Computed values

Task: estimate the r²SCAN result for GaMnPdZn (F-43m).
Answer: PDOS(E_F) of manganese 3d orbitals per eV per atom of Mn 0.46, PDOS(E_F) of palladium 4d orbitals per eV per atom of Pd 0.25, PDOS(E_F) of zinc 3d orbitals per eV per atom of Zn 0.007, PDOS(E_F) of gallium 4s orbitals per eV per atom of Ga 0.071 and PDOS(E_F) of gallium 4p orbitals per eV per atom of Ga 0.31

Q: What does r²SCAN give for nickel ditelluride (Pa-3)?
A: The PDOS(E_F) of nickel 3d orbitals per eV per atom of Ni is 0.20, the PDOS(E_F) of tellurium 5s orbitals per eV per atom of Te is 0.008 and the PDOS(E_F) of tellurium 5p orbitals per eV per atom of Te is 0.12.

Q: What does r²SCAN give for PtSi3Y (I4mm)?
A: The PDOS(E_F) of yttrium 4d orbitals per eV per atom of Y is 0.35, the PDOS(E_F) of platinum 5d orbitals per eV per atom of Pt is 0.14 and the PDOS(E_F) of silicon 3p orbitals per eV per atom of Si is 0.21.

Task: estimate the r²SCAN result for Mg2CoIn8 (P4/mmm).
Answer: PDOS(E_F) of cobalt 3d orbitals per eV per atom of Co 0.95, PDOS(E_F) of indium 5s orbitals per eV per atom of In 0.098 and PDOS(E_F) of indium 5p orbitals per eV per atom of In 0.27

Task: estimate the r²SCAN result for Al3CoCuHf3Ir (P-6).
Answer: PDOS(E_F) of hafnium 5d orbitals per eV per atom of Hf 0.23, PDOS(E_F) of cobalt 3d orbitals per eV per atom of Co 0.23, PDOS(E_F) of iridium 5d orbitals per eV per atom of Ir 0.42, PDOS(E_F) of copper 3d orbitals per eV per atom of Cu 0.040 and PDOS(E_F) of aluminum 3p orbitals per eV per atom of Al 0.10

Task: estimate the r²SCAN result for Ag2La3Sn4 (C2/m).
Answer: PDOS(E_F) of lanthanum 5d orbitals per eV per atom of La 0.59, PDOS(E_F) of lanthanum 4f orbitals per eV per atom of La 0.066, PDOS(E_F) of silver 4d orbitals per eV per atom of Ag 0.042, PDOS(E_F) of tin 5s orbitals per eV per atom of Sn 0.020 and PDOS(E_F) of tin 5p orbitals per eV per atom of Sn 0.22

Q: What does r²SCAN give for SrPd9Ge3 (C2/m)?
A: The PDOS(E_F) of strontium 4d orbitals per eV per atom of Sr is 0.25, the PDOS(E_F) of palladium 4d orbitals per eV per atom of Pd is 0.34, the PDOS(E_F) of germanium 4s orbitals per eV per atom of Ge is 0.042 and the PDOS(E_F) of germanium 4p orbitals per eV per atom of Ge is 0.53.

Task: estimate the r²SCAN result for Zr2Fe3Si4 (Cmce).
Answer: PDOS(E_F) of zirconium 4d orbitals per eV per atom of Zr 0.49, PDOS(E_F) of iron 3d orbitals per eV per atom of Fe 0.64 and PDOS(E_F) of silicon 3p orbitals per eV per atom of Si 0.12

Q: What does r²SCAN give for FePd9Sc2 (P4/mmm)?
A: The PDOS(E_F) of scandium 3d orbitals per eV per atom of Sc is 0.39, the PDOS(E_F) of iron 3d orbitals per eV per atom of Fe is 0.52 and the PDOS(E_F) of palladium 4d orbitals per eV per atom of Pd is 0.50.

Task: estimate the r2SCAN+rVV10 result for Ba2S8U3 (C2/m).
Answer: PDOS(E_F) of barium 5d orbitals per eV per atom of Ba 0.019, PDOS(E_F) of uranium 6d orbitals per eV per atom of U 0.11, PDOS(E_F) of uranium 5f orbitals per eV per atom of U 1.11 and PDOS(E_F) of sulfur 3p orbitals per eV per atom of S 0.030

Task: estimate the r²SCAN result for hcp Co (P63/mmc).
Answer: PDOS(E_F) of cobalt 3d orbitals per eV per atom of Co 0.69

Task: estimate the r²SCAN result for Ga2NiRu (Fm-3m).
Answer: PDOS(E_F) of nickel 3d orbitals per eV per atom of Ni 0.58, PDOS(E_F) of ruthenium 4d orbitals per eV per atom of Ru 0.73, PDOS(E_F) of gallium 4s orbitals per eV per atom of Ga 0.023 and PDOS(E_F) of gallium 4p orbitals per eV per atom of Ga 0.16

Task: estimate the r²SCAN result for Cu6HfSc5 (Cmmm).
Answer: PDOS(E_F) of scandium 3d orbitals per eV per atom of Sc 0.69, PDOS(E_F) of hafnium 5d orbitals per eV per atom of Hf 0.91 and PDOS(E_F) of copper 3d orbitals per eV per atom of Cu 0.098

Task: estimate the r²SCAN result for CoNi2RhIr (P21/m).
Answer: PDOS(E_F) of cobalt 3d orbitals per eV per atom of Co 0.83, PDOS(E_F) of nickel 3d orbitals per eV per atom of Ni 1.01, PDOS(E_F) of rhodium 4d orbitals per eV per atom of Rh 1.13 and PDOS(E_F) of iridium 5d orbitals per eV per atom of Ir 0.96

Q: What does r2SCAN+rVV10 give for As3La6S2Te (C2/m)?
A: The PDOS(E_F) of lanthanum 5d orbitals per eV per atom of La is 0.58, the PDOS(E_F) of lanthanum 4f orbitals per eV per atom of La is 0.10, the PDOS(E_F) of arsenic 4s orbitals per eV per atom of As is 0.001, the PDOS(E_F) of arsenic 4p orbitals per eV per atom of As is 0.071, the PDOS(E_F) of tellurium 5s orbitals per eV per atom of Te is 0.002 and the PDOS(E_F) of tellurium 5p orbitals per eV per atom of Te is 0.070.

Task: estimate the r²SCAN result for CV3 (Pmmn).
Answer: PDOS(E_F) of vanadium 3d orbitals per eV per atom of V 0.68 and PDOS(E_F) of carbon 2p orbitals per eV per atom of C 0.054